Calculated properties

[MACE-MPA-0 (machine-learned potential)] CdLi2SiS2Se2 (Fmm2): lowest ω_opt(Γ) (< 0 if imaginary) = 53.84 cm⁻¹
[r2SCAN+D3(BJ)] Ti2HfS4Se2 (P-3m1), lattice fixed to that of HfZr2S4Se2: calculated VBM–CBM gap = 0.52 eV
[MACE-MPA-0 (machine-learned potential)] Ti6Si2BC (C2/m): V/N = 13.7 Å3/atom
[hybrid DFT (HSE06)] ordered PbMg0.5Zn0.5S2 (Pm), lattice fixed to that of Pb2MgZnSe4 (remark: doubtful: a control may not isolate what it is meant to, or may not be quite as described): calculated lowest direct bandgap = 2.830 eV, harmonic average of the effective mass of holes over crystal directions = 1.299 m₀